DFT results

Within DFT-r2SCAN, Ba2CuAgGe6 in Amm2 is found to have a mean distance from Ag to its 5 nearest neighbours of 2.676 Å.
Y2NaAgS4 in Pm was studied in DFT-r2SCAN, where its mean distance from Ag to its 5 nearest neighbours equals 2.823 Å and its mean distance from Na to its 5 nearest neighbours equals 2.936 Å.